{"compound": "hcp titanium", "method": "optB88-vdW", "elastic Debye temperature θD [K]": 393.5, "observed": "Debye temperature 420 K (low-temperature value)"}
{"compound": "lithium nickel dioxide", "space_group": "P4/mmm", "method": "GGA-PBEsol", "elastic Debye temperature θD [K]": 732.7}
{"compound": "InAl2Sb3", "space_group": "I-4m2", "method": "GGA-PBEsol", "elastic Debye temperature θD [K]": 245.8}
{"compound": "ordered Cd0.5Zn0.5S0.75Se0.25", "space_group": "P3m1", "method": "GGA-PBEsol", "elastic Debye temperature θD [K]": 254.8}
{"compound": "HgPt3O6", "space_group": "Cmmm", "method": "GGA-PBEsol", "elastic Debye temperature θD [K]": 349.4}
{"compound": "SnCo2Zr", "space_group": "Fm-3m", "system": "in the unit cell of TiCo2Sn", "method": "r²SCAN", "elastic Debye temperature θD [K]": 478.7}
{"compound": "Al3PAs2", "space_group": "Imm2", "method": "PET-OMat-S (machine-learned potential)", "elastic Debye temperature θD [K]": 420.1}
{"compound": "ordered Ge0.125Si0.875", "space_group": "Amm2", "method": "PET-OMat-S (machine-learned potential)", "elastic Debye temperature θD [K]": 558.4}
{"compound": "fcc cobalt metal", "method": "GGA-PBEsol", "elastic Debye temperature θD [K]": 529.0, "observed": "Debye temperature 410 K (cubic)"}
{"compound": "AlGaInSb3", "space_group": "Pmm2", "method": "PET-OMat-S (machine-learned potential)", "elastic Debye temperature θD [K]": 224.0}
{"compound": "monoclinic zirconium oxide", "method": "r²SCAN", "elastic Debye temperature θD [K]": 581.9}
{"compound": "NbZrBa2O6", "space_group": "Fm-3m", "method": "MACE-MPA-0 (machine-learned potential)", "elastic Debye temperature θD [K]": 471.2}